crystal  space group  theory  result
AgIr2O6  P-31m  r²SCAN  largest on-site spin moment (sphere-integrated) 0.53 μB
KHg2F8  P-1  r²SCAN  largest on-site spin moment (sphere-integrated) 0.16 μB
monoclinic HfMnNa2Te4  P2/m, monoclinic  r2SCAN+rVV10  largest on-site spin moment (sphere-integrated) 4.44 μB
tetragonal NiTlCs2OF5  I4mm, tetragonal  r2SCAN+U  largest on-site spin moment (sphere-integrated) 1.71 μB
FeRh2  Cmmm  r²SCAN  largest on-site spin moment (sphere-integrated) 3.30 μB
tetragonal Pt5MnMg4  P4/mmm, tetragonal  r²SCAN  largest on-site spin moment (sphere-integrated) 4.09 μB
Mn2ZnN  Cmcm  r²SCAN  largest on-site spin moment (sphere-integrated) 3.05 μB; energy change from the most favourable altermagnetic order to the most favourable competing order -233 meV per magnetic atom
TiV2O6  C2/m  r2SCAN+U  largest on-site spin moment (sphere-integrated) 0.72 μB
monoclinic V2NiSe4  C2/m, monoclinic  r²SCAN  largest on-site spin moment (sphere-integrated) 1.83 μB
SrGeRuO5  C2/c  r²SCAN  largest on-site spin moment (sphere-integrated) 0.83 μB; energy change from the most favourable altermagnetic order to the most favourable competing order -1.5 meV per magnetic atom
tetragonal Zn5Ni4Mn  P4/mmm, tetragonal  r²SCAN  largest on-site spin moment (sphere-integrated) 3.78 μB
rhombohedral NiAgS2  R-3m, rhombohedral  r²SCAN  largest on-site spin moment (sphere-integrated) 0.78 μB